PET-MAD-S 1.6 (machine-learned potential) predicts that Sc<sub>2</sub>AuGa<sub>3</sub> (space group P3m1) ([0001], [11-20] shear strain component = +1.8%) has an energy relative to the unstrained structure of 1.193 meV/atom and a shear stress σ<sub>s</sub> of 1.140 GPa.

DFT-PBEsol predicts that Pt<sub>7</sub>Pb (space group Fm-3m) (+1% (110) biaxial strain) has an energy relative to the unstrained structure of 2.509 meV/atom and an average in-plane normal stress (+ tensile, − compressive) of 2.731 GPa.

SevenNet-l3i5 (machine-learned potential) gives BaLaPd2P2 (space group P-3m1) (-3.6% biaxial strain in the (0001) plane) an energy relative to the unstrained structure of 29.64 meV/atom and an average in-plane normal stress (+ tensile, − compressive) of -6.007 GPa.

DFT-r2SCAN predicts that Cu<sub>4</sub>Cd<sub>2</sub>HfSnS<sub>8</sub> (space group Amm2) (-0.8% uniaxial deformation along [100]) has an energy relative to the unstrained structure of 0.332 meV/atom and an axial stress under uniaxial loading (tensile positive) of -0.566 GPa.

r²SCAN+rVV10 predicts that PtSi<sub>2</sub>O<sub>4</sub> (space group P2<sub>1</sub>/c) (-2% uniaxial deformation along [100]) has an energy relative to the unstrained structure of 4.540 meV/atom and an axial stress under uniaxial loading (tensile positive) of -6.757 GPa.

DFT-r2SCAN predicts that ordered In<sub>0.5</sub>Ga<sub>0.5</sub>P<sub>0.5</sub>Sb<sub>0.5</sub> (space group R3m) (+1.5% uniaxial deformation along [11-20]) has an energy relative to the unstrained structure of 1.383 meV/atom and an axial stress under uniaxial loading (tensile positive) of 1.107 GPa.

SevenNet-l3i5 (machine-learned potential) predicts that ordered LaTa<sub>0.5</sub>Nb<sub>0.5</sub>O<sub>4</sub> (space group C2) (-2.25% (100) biaxial strain) has an energy relative to the unstrained structure of 7.653 meV/atom and an average in-plane normal stress (+ tensile, − compressive) of -4.107 GPa.

MEAM (force field) predicts that Mn<sub>13</sub>Fe<sub>3</sub> (space group Amm2) (-2.4% (100) biaxial strain) has an energy relative to the unstrained structure of 5.961 meV/atom and an average in-plane normal stress (+ tensile, − compressive) of -3.426 GPa.

DFT-r2SCAN predicts that RuZr<sub>5</sub>N<sub>5</sub> (space group C2/m) (under uniaxial strain of +3% in the [100] direction, other dimensions fixed) (remark: doubtful) has an energy relative to the unstrained structure of 10.75 meV/atom.

HSE03 predicts that Sc2Pd2Pb (space group P4/mbm) (+3% biaxial strain in the (110) plane) (remark: doubtful) has an energy relative to the unstrained structure of 14.59 meV/atom.

MACE-MPA-0 (machine-learned potential) predicts that BaSrGeAs<sub>2</sub> (space group P2<sub>1</sub>) (+1.5% (001) biaxial strain) has an energy relative to the unstrained structure of 3.091 meV/atom and an average in-plane normal stress (+ tensile, − compressive) of 1.065 GPa.

PET-OMat-S (machine-learned potential) gives U<sub>2</sub>OsC<sub>2</sub> (space group I4/mmm) (+3.6% (001) biaxial strain) an energy relative to the unstrained structure of 39.87 meV/atom and an average in-plane normal stress (+ tensile, − compressive) of 11.38 GPa.